{"compound": "quartz (silica)", "space_group": "P3_221", "system": "defect pair of a substitutional aluminum impurity at the silicon site and a fluorine interstitial, total magnetic moment 1 μB for q = -1 and 0 μB for q = -2", "method": "HISS", "remark": "it has rearranged away from the named sites; the pair isn't bound at some charges; such values missed their lab check", "Franck–Condon energy EFC in final charge state -1, from the ground-state geometry of initial charge state -2 [eV]": 1.77, "electron–phonon coupling strength (Huang–Rhys factor) in charge state -1, from the geometry of charge state -2": 42, "effective harmonic phonon energy of the q = -1 potential energy curve in the -1/-2 configuration coordinate diagram [meV]": 37, "Franck–Condon energy EFC in final charge state -2, from the ground-state geometry of initial charge state -1 [eV]": 2.12, "electron–phonon coupling strength (Huang–Rhys factor) in charge state -2, from the geometry of charge state -1": 50, "effective harmonic phonon energy of the q = -2 potential energy curve in the -1/-2 configuration coordinate diagram [meV]": 38}
{"compound": "α-Al2O3", "space_group": "R-3c", "system": "Mg on Al's site next to interstitial H, net spin 1 μB at charge -1 and 0 μB at charge -2, in a metastable form at charge -1", "method": "DD-r2SCAN", "remark": "one charge is never the lowest (negative U); the pair isn't bound at some charges; such values missed their lab check", "Franck–Condon energy EFC in final charge state -1, from the ground-state geometry of initial charge state -2 [eV]": 2.77, "electron–phonon coupling strength (Huang–Rhys factor) in charge state -1, from the geometry of charge state -2": 48, "effective harmonic phonon energy of the q = -1 potential energy curve in the -1/-2 configuration coordinate diagram [meV]": 54, "Franck–Condon energy EFC in final charge state -2, from the ground-state geometry of initial charge state -1 [eV]": 2.65, "electron–phonon coupling strength (Huang–Rhys factor) in charge state -2, from the geometry of charge state -1": 45, "effective harmonic phonon energy of the q = -2 potential energy curve in the -1/-2 configuration coordinate diagram [meV]": 54}
{"compound": "4H-silicon carbide", "system": "defect pair of a substitutional arsenic impurity at the silicon site and a silicon monovacancy, kk configuration on Si sites, total magnetic moment 2 μ_B for q = -1 and 1 μ_B for q = -2", "method": "DD-r2SCAN", "remark": "the spin is unsure; such values missed their lab check", "Franck–Condon energy EFC in final charge state -1, from the ground-state geometry of initial charge state -2 [eV]": 0.37, "electron–phonon coupling strength (Huang–Rhys factor) in charge state -1, from the geometry of charge state -2": 5.0, "effective harmonic phonon energy of the q = -1 potential energy curve in the -1/-2 configuration coordinate diagram [meV]": 65, "Franck–Condon energy EFC in final charge state -2, from the ground-state geometry of initial charge state -1 [eV]": 0.38, "electron–phonon coupling strength (Huang–Rhys factor) in charge state -2, from the geometry of charge state -1": 5.0, "effective harmonic phonon energy of the q = -2 potential energy curve in the -1/-2 configuration coordinate diagram [meV]": 68}
{"compound": "monoclinic ZrO2", "space_group": "P21/c", "system": "Ba on Zr's site, net spin 0 μB at charge 0 and 1 μB at charge -1", "method": "HISS", "remark": "a lower electronic state was found; one charge is never the lowest (negative U); such values missed their lab check", "Franck–Condon energy EFC in final charge state 0, from the ground-state geometry of initial charge state -1 [eV]": 2.88, "electron–phonon coupling strength (Huang–Rhys factor) in charge state 0, from the geometry of charge state -1": 46, "effective harmonic phonon energy of the q = 0 potential energy curve in the 0/-1 configuration coordinate diagram [meV]": 62, "effective harmonic phonon energy of the q = -1 potential energy curve in the 0/-1 configuration coordinate diagram [meV]": 38}
{"compound": "β-Si3N4", "space_group": "P63/m", "system": "C on Si's site next to Ge on Si's site, net spin 1 μB at charge +1 and 0 μB at charge 0, in a metastable form at charge 0", "method": "DD-r2SCAN", "remark": "from an extrapolated curve; such values missed their lab check", "Franck–Condon energy EFC in final charge state +1, from the ground-state geometry of initial charge state 0 [eV]": 1.58}
{"compound": "A-type lanthanum oxide", "system": "substitutional antimony impurity at the lanthanum site, net magnetization 0 μB (q = +2), 1 μB (q = +1), metastable geometry for q = +1", "method": "DFT-HSE06", "remark": "one charge is never the lowest (negative U); such values missed their lab check", "Franck–Condon energy EFC in final charge state +2, from the ground-state geometry of initial charge state +1 [eV]": 2.52, "Franck–Condon energy EFC in final charge state +1, from the ground-state geometry of initial charge state +2 [eV]": 1.56}
{"compound": "C", "space_group": "Fd-3m", "system": "Au on C's site, net spin 2 μB at charge -1 and 1 μB at charge -2", "method": "HISS", "remark": "such values missed their lab check", "Franck–Condon energy EFC in final charge state -1, from the ground-state geometry of initial charge state -2 [eV]": 0.17, "electron–phonon coupling strength (Huang–Rhys factor) in charge state -1, from the geometry of charge state -2": 5.9, "effective harmonic phonon energy of the q = -1 potential energy curve in the -1/-2 configuration coordinate diagram [meV]": 29, "Franck–Condon energy EFC in final charge state -2, from the ground-state geometry of initial charge state -1 [eV]": 0.16, "electron–phonon coupling strength (Huang–Rhys factor) in charge state -2, from the geometry of charge state -1": 5.4, "effective harmonic phonon energy of the q = -2 potential energy curve in the -1/-2 configuration coordinate diagram [meV]": 30}
{"compound": "diamond-cubic Ge", "space_group": "Fd-3m", "system": "vacancy of Ge next to interstitial Li, net spin 1 μB at charge -2 and 0 μB at charge -3", "method": "HISS", "remark": "from an extrapolated curve; such values missed their lab check", "Franck–Condon energy EFC in final charge state -2, from the ground-state geometry of initial charge state -3 [eV]": 0.22, "electron–phonon coupling strength (Huang–Rhys factor) in charge state -2, from the geometry of charge state -3": 17}
{"compound": "zincblende gallium arsenide", "space_group": "F-43m", "system": "substitutional palladium impurity at the gallium site, total magnetic moment 2 μB for q = +1 and 3 μB for q = 0", "method": "DFT-r2SCAN", "remark": "the spin is unsure; such values missed their lab check", "Franck–Condon energy EFC in final charge state +1, from the ground-state geometry of initial charge state 0 [eV]": 0.05, "electron–phonon coupling strength (Huang–Rhys factor) in charge state +1, from the geometry of charge state 0": 3.2, "effective harmonic phonon energy of the q = +1 potential energy curve in the +1/0 configuration coordinate diagram [meV]": 12, "Franck–Condon energy EFC in final charge state 0, from the ground-state geometry of initial charge state +1 [eV]": 0.06, "electron–phonon coupling strength (Huang–Rhys factor) in charge state 0, from the geometry of charge state +1": 3.5, "effective harmonic phonon energy of the q = 0 potential energy curve in the +1/0 configuration coordinate diagram [meV]": 14}
{"compound": "wurtzite gallium nitride", "space_group": "P6_3mc", "system": "defect pair of a substitutional aluminum impurity at the gallium site and a substitutional iron impurity at the gallium site, total magnetic moment 5 μB for q = 0 and 4 μB for q = -1", "method": "HISS", "remark": "such values missed their lab check", "Franck–Condon energy EFC in final charge state 0, from the ground-state geometry of initial charge state -1 [eV]": 0.64, "electron–phonon coupling strength (Huang–Rhys factor) in charge state 0, from the geometry of charge state -1": 8.6, "effective harmonic phonon energy of the q = 0 potential energy curve in the 0/-1 configuration coordinate diagram [meV]": 71, "Franck–Condon energy EFC in final charge state -1, from the ground-state geometry of initial charge state 0 [eV]": 0.62, "electron–phonon coupling strength (Huang–Rhys factor) in charge state -1, from the geometry of charge state 0": 8.8, "effective harmonic phonon energy of the q = -1 potential energy curve in the 0/-1 configuration coordinate diagram [meV]": 66}
{"compound": "anatase TiO2", "space_group": "I41/amd", "system": "N on O's site, net spin 2 μB at charge +3 and 1 μB at charge +2, in a metastable form at charge +2", "method": "HISS", "remark": "one charge is never the lowest (negative U); such values missed their lab check", "Franck–Condon energy EFC in final charge state +3, from the ground-state geometry of initial charge state +2 [eV]": 1.56, "electron–phonon coupling strength (Huang–Rhys factor) in charge state +3, from the geometry of charge state +2": 38, "effective harmonic phonon energy of the q = +3 potential energy curve in the +3/+2 configuration coordinate diagram [meV]": 37, "Franck–Condon energy EFC in final charge state +2, from the ground-state geometry of initial charge state +3 [eV]": 1.57, "electron–phonon coupling strength (Huang–Rhys factor) in charge state +2, from the geometry of charge state +3": 34, "effective harmonic phonon energy of the q = +2 potential energy curve in the +3/+2 configuration coordinate diagram [meV]": 42}
{"compound": "diamond cubic silicon", "system": "iridium on a lattice site", "method": "DFT-HSE06", "remark": "unreliable, as a larger cell changes the relaxation energy greatly", "E_rel (e⁻ capture at q = +1) [eV]": 0.20}
{"compound": "ordered Hf0.5Zr0.5O2", "space_group": "Pc", "system": "substitutional nitrogen impurity at the oxygen site, on the O sublattice with 2 Hf and 1 Zr neighbours, average bond length 2.11 Å, total magnetization 1 μB for q = 0 and 0 μB for q = -1, in a metastable structure at q = -1", "method": "DFT-r2SCAN", "remark": "one charge is never the lowest (negative U); such values missed their lab check", "Franck–Condon energy EFC in final charge state 0, from the ground-state geometry of initial charge state -1 [eV]": 1.09, "electron–phonon coupling strength (Huang–Rhys factor) in charge state 0, from the geometry of charge state -1": 30, "effective harmonic phonon energy of the q = 0 potential energy curve in the 0/-1 configuration coordinate diagram [meV]": 31, "Franck–Condon energy EFC in final charge state -1, from the ground-state geometry of initial charge state 0 [eV]": 1.14, "electron–phonon coupling strength (Huang–Rhys factor) in charge state -1, from the geometry of charge state 0": 30, "effective harmonic phonon energy of the q = -1 potential energy curve in the 0/-1 configuration coordinate diagram [meV]": 33}
{"compound": "wurtzite zinc oxide", "system": "defect pair of a substitutional nitrogen impurity at the oxygen site and a zinc monovacancy, total magnetic moment 2 μB for q = -1 and 1 μB for q = -2", "method": "HISS", "remark": "one charge is never the lowest (negative U); such values missed their lab check", "Franck–Condon energy EFC in final charge state -1, from the ground-state geometry of initial charge state -2 [eV]": 0.90, "electron–phonon coupling strength (Huang–Rhys factor) in charge state -1, from the geometry of charge state -2": 31, "effective harmonic phonon energy of the q = -1 potential energy curve in the -1/-2 configuration coordinate diagram [meV]": 25, "Franck–Condon energy EFC in final charge state -2, from the ground-state geometry of initial charge state -1 [eV]": 1.23, "electron–phonon coupling strength (Huang–Rhys factor) in charge state -2, from the geometry of charge state -1": 31, "effective harmonic phonon energy of the q = -2 potential energy curve in the -1/-2 configuration coordinate diagram [meV]": 37}
{"compound": "zinc-blende AlAs", "space_group": "F-43m", "system": "vacancy of Al, net spin 2 μB at charge -1 and 1 μB at charge -2", "method": "HISS", "remark": "the spin is unsure; such values missed their lab check", "Franck–Condon energy EFC in final charge state -1, from the ground-state geometry of initial charge state -2 [eV]": 0.33, "electron–phonon coupling strength (Huang–Rhys factor) in charge state -1, from the geometry of charge state -2": 21, "effective harmonic phonon energy of the q = -1 potential energy curve in the -1/-2 configuration coordinate diagram [meV]": 15, "Franck–Condon energy EFC in final charge state -2, from the ground-state geometry of initial charge state -1 [eV]": 0.39, "electron–phonon coupling strength (Huang–Rhys factor) in charge state -2, from the geometry of charge state -1": 24, "effective harmonic phonon energy of the q = -2 potential energy curve in the -1/-2 configuration coordinate diagram [meV]": 15}
{"compound": "monoclinic hafnium oxide", "system": "defect pair of a substitutional aluminum impurity at the hafnium site and a substitutional aluminum impurity at the hafnium site, total magnetic moment 2 μB for q = +2 and 1 μB for q = +1", "method": "HISS", "remark": "the same atoms are lower as another defect; from an extrapolated curve; such values missed their lab check", "Franck–Condon energy EFC in final charge state +2, from the ground-state geometry of initial charge state +1 [eV]": 1.65, "electron–phonon coupling strength (Huang–Rhys factor) in charge state +2, from the geometry of charge state +1": 45}